* Y₆FeSb₂ (space group P6̄2m, #189), tin dopant on an antimony site (Sn_Sb), 16.7% Sn: PBEsol+DMFT max. long-lived d moment (PM state) 0.444 μB, max. instantaneous d moment 1.919 μB
* Ti₃Cu (space group P4/mmm, #123): PBEsol+DMFT max. long-lived d moment (PM state) 0.176 μB, max. instantaneous d moment 1.688 μB, mass enhancement factor 1.186
* Co₄Zn (space group I4/m, #87): PBEsol+DMFT max. long-lived d moment (PM state) 0.818 μB, max. instantaneous d moment 1.594 μB, mass enhancement factor 2.450
* FePt₈ (space group I4/mmm, #139): PBEsol+DMFT max. long-lived d moment (PM state) 2.995 μB, max. instantaneous d moment 3.123 μB
* HfZrV₄ (space group F4̄3m, #216): PBEsol+DMFT max. long-lived d moment (PM state) 0.404 μB, max. instantaneous d moment 1.937 μB
* Nb5Ir4Zn (space group P4/mmm): PBEsol+DMFT max. long-lived d moment (PM state) 0.153 μB, max. instantaneous d moment 1.745 μB
* ScFeIrRh(110) surface (space group F4̄3m, #216), 6.5 Å film: PBEsol+DMFT max. long-lived d moment (PM state) 2.832 μB, max. instantaneous d moment 2.986 μB
* Hf₃FePt₁₂ (space group P4/mmm, #123): PBEsol+DMFT max. long-lived d moment (PM state) 3.132 μB, max. instantaneous d moment 3.230 μB
* Co₂PdNi (space group I4̄m2, #119): PBEsol+DMFT max. long-lived d moment (PM state) 1.604 μB, max. instantaneous d moment 1.878 μB
* MoCoP(100) surface (space group Pnma, #62), 5.7 Å film: PBEsol+DMFT max. long-lived d moment (PM state) 0.227 μB, max. instantaneous d moment 1.835 μB, mass enhancement factor 1.274
* Ni₃AgSn₂Sb(010) surface (space group Cm, #8), 4.1 Å film: PBEsol+DMFT max. long-lived d moment (PM state) 0.142 μB, max. instantaneous d moment 0.983 μB, mass enhancement factor 1.421
* NbCo₅(100) surface (space group Cmmm, #65), 5.3 Å film: PBEsol+DMFT max. long-lived d moment (PM state) 1.535 μB, max. instantaneous d moment 1.846 μB, mass enhancement factor 3.635